- ScPt2Cd [I-4m2]: MACE-MPA-0 (machine-learned potential) formation energy -0.80 eV per atom
- orthorhombic Mo2 Nb1 Si8 W1 [Pmmm, orthorhombic]: r²SCAN V/N 13.7 A^3/atom
- AgTlSe [Pnma]: HSE06 largest Ag–ligand distance in the first coordination shell 3.014 Å
- ZrSn2S4Se2 [Cm], -0.75% biaxial strain in the (010) plane: r2SCAN+D3(BJ) strain energy per atom 0.634 meV/atom, average in-plane stress (tensile positive) -0.571 GPa